Crystal  System  Functional  Remark  Activation barrier (from the adsorbed state) [eV]  Transition-state energy (relative to the separated reactants) [eV]  Reverse barrier (from the adsorbed products) [eV]
hydroxylated (101) face of α-cristobalite (SiO2) bearing 4.9 Q³ silanols per nm²  etch step (*O)SiF2(CH3) + HF(g) → *OH + SiF3(CH3)(g) (HF breaking the last Si-O back bond), in-plane cell area of 1.63 nm²  rev-vdW-DF2//r²SCAN+rVV10  r2SCAN+rVV10 missed its lab check on barriers  1.15  0.60  0.98